First-principles data

According to PBEsol, an Y dopant on a Pt site in PtN2 in Pa-3 (1 out of 8) has a substitution energy of -1.26 eV. According to MACE-MPA-0+D3(BJ) (machine-learned potential), a Re dopant on a Cu site in stannite ZnCu2GeSe4 (1 out of 8) has a substitution energy of 3.19 eV. According to PBEsol, a P dopant on a Sb site (6-fold site) in a sheet of ordered BiSbS1.5Se1.5 (1 out of 12) (remark: doubtful) has a substitution energy of 0.54 eV. According to r2SCAN, an Ag dopant on a Fe site in Ni6Co3Fe2Mn in P2/m (1 out of 4) has a substitution energy of 1.86 eV. At the HSE06 level, a Si dopant on a Sb site in Pt2PdSb2 in R-3m (1 out of 14) shows a substitution energy of -0.15 eV. At the HSE06 level, Co substituting for Sc in ScAlO3 perovskite in Pnma (1 in 8) shows a substitution energy of 6.77 eV. At the r2SCAN level, a Ta dopant on a Pd site in B2 CuPd (1 out of 16) shows a substitution energy of -0.24 eV. At the HSE06 level, a Mg dopant on an Al site (site 4 of 6) in Al3AsSb2 in Pm (1 out of 12) (remark: doubtful: it includes the strain energy of another functional's geometry) shows a substitution energy of 0.62 eV. According to HSE06, a Sb dopant on a Se site in chalcopyrite InCuSe2 in I-42d (1 out of 16) (remark: doubtful: it includes the strain energy of another functional's geometry) has a substitution energy of 1.89 eV. According to r2SCAN, an Al dopant on a Si site (next to 1 Fe, 7 Hf and 1 Si) in FeHf2Si2 in C2/m (1 out of 12) has a substitution energy of 1.12 eV. According to MS-B86bl, a Si dopant on an Al site in Al2PdFe in P4/mmm (1 out of 16) (remark: doubtful: it includes the strain energy of another functional's geometry) has a substitution energy of 0.24 eV. According to PBEsol, a Na dopant on a Nb site (site 2 of 2) in distorted 1T-NbTe2 (1 out of 9) has a substitution energy of 1.72 eV. At the MACE-MPA-0 (machine-learned potential) level, an As dopant on a S site (site 2 of 2) in ordered CuBS1.5Se0.5 in C2 (1 out of 12) shows a substitution energy of 1.22 eV. According to SevenNet-l3i5 (machine-learned potential), a Cu dopant on a Pb site (site 2 of 3) in Pb6STe5 in P-3m1 (1 out of 24) has a substitution energy of 1.13 eV. At the LDA level, a P dopant on a Ge site (site 2 of 6) in Ge6Si5C in Pm (1 out of 12) (remark: doubtful: it includes the strain energy of another functional's geometry) shows a substitution energy of -0.18 eV. At the LDA level, a Cs dopant on a Ba site (8-fold site) in Ba3SiO5 in I4/mcm (1 out of 12) (remark: doubtful: it includes the strain energy of another functional's geometry) shows a substitution energy of 4.12 eV. At the LDA level, a Ni dopant on a Ga site in beta-GaSe in P63/mmc (1 out of 16) (remark: doubtful: it includes the strain energy of another functional's geometry) shows a substitution energy of 1.97 eV. According to r2SCAN, an Au dopant on a Mg site (4-fold site) in Ag4YMg6 in P-6m2 (1 out of 18) has a substitution energy of -0.57 eV. At the HSE06 level, an As dopant on a N site in TiHf4CN4 in I4/m (1 out of 16) shows a substitution energy of 4.92 eV. At the r2SCAN level, a Ti dopant on a Zr site (13-fold site) in Sn2Zr6O in P4/mnc (1 out of 24) shows a substitution energy of 0.41 eV. At the r2SCAN level, a Ge dopant on a Bi site in BiCuBa in P63/mmc (1 out of 8) shows a substitution energy of 0.71 eV. According to HSE06, a Ga dopant on an Au site (next to 2 In, 4 Mg and 3 Y) in InAu3Y3Mg2 in Cm (1 out of 9) has a substitution energy of 0.58 eV. At the PET-OMat-S (machine-learned potential) level, As substituting for S in Ag2CdSnS4 in I-42m (1 in 16) shows a substitution energy of 1.31 eV. According to LDA, Ag substituting for Rh in Rh6B2Sn3Bi2 in P-62m (1 in 12) (remark: doubtful: it includes the strain energy of another functional's geometry) has a substitution energy of 1.62 eV.